At the r2SCAN+rVV10//rev-vdW-DF2 level, the reaction Al(CH3CH(CH2)CH3)2(dmap)* → Al(CH3CH(CH2)CH3)2* + dmap* on Al-terminated θ-CuAl2(001) (dmap: 1-dimethylamino-2-propoxide) (remark: the same calculation in rev-vdW-DF2 missed its lab check; the barrier may be too low, as DFT didn't follow the whole path; DFT didn't follow the whole path) shows a barrier height from the adsorbed reactant to the transition state of 0.88 eV and a transition-state energy referenced to the vapor-phase reactant of -0.86 eV.
At the r2SCAN+rVV10//rev-vdW-DF2 level, Al(CH₃)I₂(ads) → Al(CH₃)I(ads) + I(ads) on Al-terminated Al₃Ta(110) (remark: the same calculation in rev-vdW-DF2 missed its lab check) shows a barrier height from the adsorbed reactant to the transition state of 0.37 eV and a transition-state energy referenced to the vapor-phase reactant of -1.94 eV.
According to r²SCAN, a Zn atom (bonded to 5 O; 2.55 Å from the defect) at interstitial H (charge -1; as a hydroxyl; nearest metals Zn at 2.3 Å, Zn at 2.5 Å, Zn at 2.7 Å, In at 2.7 Å and In at 2.8 Å) in amorphous In-Ga-Zn oxide (In:Ga:Zn = 4:2:3) (remark: not checked against measurements; a learned potential made the glass; it may ionize in a larger cell; metals trap two of the electrons, and in HSE06 such forms are almost never as stable as charge +1; without the cell's charged background, about 0.2 eV higher per unit of positive charge; with the core hole its sign may differ) has an initial-state zinc 1s core-electron binding energy minus its mean value in the film without defects of -0.01 eV and an initial-state chemical shift of the Zn 1s XPS binding energy from the same atom's defect-free value of 0.48 eV.
At the PBEsol on HSE06 geometries level, the model's only O atom bonded to two Hf, one Ga and one In in the amorphous HfO2 in a stack of amorphous HfO2 on amorphous In3GaZn2O8 (remark: atoms' shifts narrowly missed their lab check; one small model of the interface; includes this model's interface dipole) shows an initial-state contribution to the O 1s binding-energy shift, measured from the mean line inside amorphous In₃GaZn₂O₈ of 0.01 eV.
According to r²SCAN, substitutional F on the O site in amorphous In-Zn-O (In:Zn = 1:1) (charge -1, as a fluoride ion, with two electrons trapped near it, with F bonded to In at 2.18 Å, In at 2.22 Å, In at 2.53 Å) (remark: a learned potential made the glass; in a larger cell the conduction band may take its electrons) has a maximum harmonic wavenumber ν̃_max of the defect atoms, host held fixed of 364 cm-1 and a net charge on that F (Bader partitioning) of -0.82 e.
At the DD-r2SCAN level, substitutional Br on the O site in corundum (Al₂O₃) (M_tot = 1 μ_B at q = +2, M_tot = 0 μ_B at q = +1, metastable state at q = +1) (remark: one charge is never the lowest (negative U); such values missed their lab check) shows an emission linewidth at 0 K for electron capture by the +2 charge state of 0.75 eV.
At the PBEsol level, Si on Co's site in Co in Fm-3m (remark: the same calculation in RPBE missed its lab check) shows a V_rel of -0.7 Å³, a formation energy sensitivity to equibiaxial tensile strain in the (111) plane, ∂E_form/∂ε of 14 meV/% and a strain coefficient of the formation energy for uniaxial stress along [100], tension positive of 3 meV/%.
According to r2SCAN+rVV10, a wurtzite-phase AlN(0001) layer between two aluminum (001) contacts held at the same potential (monodomain ferroelectric 8 cation layers thick, fcc Al constrained to its in-plane lattice, abrupt interfaces) (remark: not checked against measurements; an electrode reconstructed) has an out-of-plane polarization change ΔPz from the layered hexagonal phase to the film-center structure at zero field of 135.4 μC cm⁻², a D at the film center of 135.5 μC cm⁻² and a through-thickness strain in the middle of the film relative to bulk strained to the same in-plane lattice of 0.0 %.
At the HSE06 level, substitutional Pb on the Al site in CuAu-ordered Ga₀.₅Al₀.₅As (atomically ordered alloy) (remark: this method missed its lab check on levels) shows a zero-phonon line for hole capture in charge state 0 of 1.48 eV, a dFC (hole capture, initial charge state 0) of 0.22 eV, an avg. phonon energy (h⁺ capture at q = 0) of 26 meV, a HR factor S, lower limit (h⁺ capture, charge state 0) of 8.6, a classical hole capture barrier (q = 0) of 1.81 eV and an emission peak energy for radiative hole capture in charge state 0 of 1.26 eV.
According to ωB97M-V/SMD//B3LYP-D4, the fourth transition state in the aqueous cleavage of the Si-N bond of Si(NH2)2-NH in the ring Si(NH2)2NH(SiH2NH)3 (a cluster model of silicon nitride) by HF (3 further explicit waters, etchant at 1 mol/L, associative path; at this point: Si-N breaks) has a Wiberg bond order between the central Si and the leaving N of 0.19, a net atomic charge of the silicon centre from intrinsic atomic orbitals of 1.81 e and an IAO charge q(N) of the leaving atom of -0.99 e.
According to rev-vdW-DF2, *CH₃NCH₂ → *CH₃NCH + *H over Cu(111) (remark: this method missed its lab check) has a barrier height from the adsorbed reactant to the transition state of 1.07 eV and a transition-state energy referenced to the vapor-phase reactant of 0.29 eV.
At the HSE06 level, a pair made of substitutional In and substitutional Zn in c-Si (charge 0, spin 1/2, about Cs symmetry, nucleus: Si with 4 Si at 2.35 to 2.36 Å, 3.78 Å from the atom with the most spin, mean of 2 alike) (remark: the cell is far too small for this state; the isotropic part lacks core polarization) shows a ²⁹Si A-tensor principal component of least magnitude of -0.75 MHz, a middle principal silicon-29 HFC value by magnitude of -0.78 MHz and a ²⁹Si A-tensor eigenvalue of greatest magnitude of -7.18 MHz.
According to LAK on r2SCAN geometries, a Ga atom (bonded to 4 O; 1.94 Å from the defect) at an O vacancy (charge 0; the missing O was bonded to 3 Ga; nearest metals Ga at 1.6 Å, Ga at 1.6 Å, Ga at 1.9 Å, Ga at 3.4 Å and Ga at 3.5 Å) in Ga₂O₃ (amorphous) (remark: such values missed their lab check; a learned potential made the glass) has a ⁷¹Ga C_Q of -22.3 MHz.
At the ωB97M-V/C-PCM//B3LYP-D4 level, the aqueous reaction of water with the SiO₂ model cluster Si(OSiH₃)₂F-OSiH₃ that breaks the Si–O bond (3 additional explicit water molecules, pure water, associative mechanism) (remark: this method missed its lab check; the change with temperature is unreliable) shows a log10 of the per-bond transition state theory rate in s⁻¹ at 80 °C in pure H2O of -0.2 and a log10 of the per-bond transition state theory rate in s⁻¹ at 160 °C in pure H2O of 0.3.
At the ωB97M-V//ωB97X-D3(BJ) level, the gas-phase fragmentation of Sn(SiH₃) into atomic tin and SiH₃ (remark: not checked against measurements; an atom's spin-orbit lowering may be too small) shows a bond strength (BDE, 0 K) of 2.18 eV.
At the ωB97M-V//ωB97X-D3(BJ) level, the gas-phase dissociation HfCl2(NMe2)⁺ → HfCl(NMe2) + Cl⁺ (remark: not checked against measurements; the spin-orbit correction may lower a closed shell slightly too much) shows a dissociation energy (T = 0 K) of 11.35 eV.